First-principles data

DFT (r2SCAN) gives In₉Pt₁₃ in C2/m a resistivity times mean free path along worst axis of 33.6 ×10⁻¹⁶ Ω m².
DFT (r2SCAN) gives YMg2Pt3 in P4/mmm a resistivity times mean free path along worst axis of 17.0 ×10⁻¹⁶ Ω m².
DFT (r2SCAN) gives Ru₆Sc₅Ti in Cmmm a resistivity times mean free path along worst axis of 8.36 ×10⁻¹⁶ Ω m².
DFT (r2SCAN) predicts that TaV₆W₅ in Immm has a resistivity times mean free path along worst axis of 7.19 ×10⁻¹⁶ Ω m².
DFT (r2SCAN) gives Al₄Co₃Ti₈ in P4̄m2 a resistivity times mean free path along worst axis of 72.9 ×10⁻¹⁶ Ω m² and a spin polarisation of current of 1 %.
DFT (r2SCAN) predicts that La2CoInSn in P4/mmm has a resistivity times mean free path along worst axis of 31.0 ×10⁻¹⁶ Ω m².
DFT (r2SCAN) predicts that BCaIr in Cmce has a resistivity times mean free path along worst axis of 94.0 ×10⁻¹⁶ Ω m².
DFT (r2SCAN) gives NiSiTa in P2₁/m a resistivity times mean free path along worst axis of 45.7 ×10⁻¹⁶ Ω m².
DFT (r2SCAN) gives AlCHf₂Ti in P4/mmm a resistivity times mean free path along worst axis of 18.8 ×10⁻¹⁶ Ω m².
DFT (r2SCAN) predicts that Pt₂TaV in Cmmm has a resistivity times mean free path along worst axis of 14.7 ×10⁻¹⁶ Ω m².
DFT (r2SCAN) predicts that Ge₄Np₂Tc₃ in P2₁/c has a resistivity times mean free path along worst axis of 46.3 ×10⁻¹⁶ Ω m² and a spin polarisation of current of 12 %.
DFT (r2SCAN) gives CaRh6P4 in P-6m2 a resistivity times mean free path along worst axis of 18.9 ×10⁻¹⁶ Ω m².
DFT (r2SCAN) gives Rh₂Se₂Y₇ in Imm2 a resistivity times mean free path along worst axis of 107 ×10⁻¹⁶ Ω m².
DFT (r2SCAN) gives AlZnZr₆ in P4/mmm a resistivity times mean free path along worst axis of 14.8 ×10⁻¹⁶ Ω m².
DFT (r2SCAN) predicts that HfPt₇Si₂ in I4/mmm has a resistivity times mean free path along worst axis of 22.2 ×10⁻¹⁶ Ω m².
DFT (r2SCAN) predicts that Al₄AuCa₂Zn₃ in P4̄m2 has a resistivity times mean free path along worst axis of 15.2 ×10⁻¹⁶ Ω m².